(112̄0) SrCaSTe surface (space group R3m), d_slab = 4.4 Å by PET-OMAD-S (machine-learned potential) -> surface energy σ 0.56 J/m^2
SiGeO4 (space group P21), (100) surface, 4.4 Å film by DFT (PBE) -> surface energy σ 0.42 J/m^2
HfZrSi₂O₈ (space group I4̄m2), neutral Hf-on-Si antisite (HfSi) (site 2 of 2), supercell of 36 atoms by LAK -> computed max. energy gap near EF 5.305 eV, computed ε(lowest unoccupied) − ε(highest occupied) 5.305 eV
FeNiSi (space group Cmcm) by DFT (PBEsol) (remark: not the ground state) -> mean bond length at the Ni site for 14-fold coordination 2.576 Å
Al₄As₂PSb (space group Pm), neutral As vacancy defect (VAs) (site 1 of 2), supercell of 32 atoms by DFT (PBE) -> mean radial shift ⟨Δr⟩ of the defect's first neighbours (negative if inward) -0.203 Å, maximum host-atom displacement Δr_max 0.540 Å
InGa₃SeS₃ (space group P3m1), P at the Se position (PSe), 1 out of 4 by r²SCAN+D4 -> cell spin magnetic moment 1 μ_B, largest on-site spin moment 0.204 μ_B
(001) MoGeSi surface (space group Cmcm), d_slab = 4.6 Å by r2SCAN meta-GGA -> mean density of states in a window of roughly ±0.2 eV centred on EF 0.669 states/eV per atom
Mo2SSe3 (space group C2/m), sheet, 1 layer by PBE+D3(BJ) -> cleavage energy 0.55 J/m^2
(100) LiMnAs surface (space group P4/nmm), d_slab = 5.7 Å by MACE-MPA-0 (machine-learned potential) (remark: not the ground state) -> surface energy σ 0.62 J/m^2
antifluorite Na₂O by WC -> computed smallest valence-to-conduction band gap at the same k-point 1.986 eV
ZnS (space group R3m), As at the S position (AsS) (site 1 of 3), 1 out of 12 by DFT-LDA (remark: doubtful: the moment doesn't fit the electron count, so bands are partly filled on this k-mesh) -> cell spin magnetic moment 0.556 μ_B, largest on-site spin moment 0.113 μ_B
(101̄0) TiNbC₂ surface (space group R3̄m), d_slab = 3.6 Å by r2SCAN meta-GGA -> WF 3.54 eV
(001) rock-salt LiCl surface, d_slab = 5.1 Å by HSEsol -> computed electronic band gap 7.02 eV [lab value: bulk LiCl (rock-salt, Fm-3m): band gap = 9.5 eV (approximate)]
(100) Al₅PAs₄ surface (space group Imm2), d_slab = 8.0 Å by r2SCAN meta-GGA (remark: doubtful: it includes the strain energy of another functional's geometry) -> surface energy σ 0.89 J/m^2
CoCu2 (space group Fm-3m), (111) surface, 6.4 Å film by DFT (PBE) (remark: doubtful: the cells may differ in a second way, such as a distortion that only some of them made, so their differences needn't come from the stated change) -> WF 4.32 eV
Fe₂STe, two-dimensional (2D) nanosheet by DFT (PBEsol) (remark: doubtful) -> lattice constant a 3.671 Å, avg. NN distance rNN 2.218 Å, vertical height h between the lowest and highest atoms 2.730 Å, mean bond length at the Te site for 4-fold coordination 2.456 Å